Calculated properties

CdIn2GeO6 in P-6m2 was studied in MACE-MPA-0 (machine-learned potential), where its isotropic shear modulus μ (Hill approximation) equals 27.47 GPa, its polycrystalline Young's modulus (Hill) equals 74.04 GPa, its C11 equals 188.1 GPa, its C12 equals 152.1 GPa, its C13 equals 44.71 GPa and its C33 equals 62.10 GPa.
Within MACE-MPA-0 (machine-learned potential), Nb5ZrCN5 in P4mm, tetragonal is found to have an isotropic shear modulus μ (Hill approximation) of 87.76 GPa, a polycrystalline Young's modulus (Hill) of 239.3 GPa, a C11 of 456.6 GPa, a C12 of 313.3 GPa, a C13 of 175.6 GPa and a C33 of 417.4 GPa.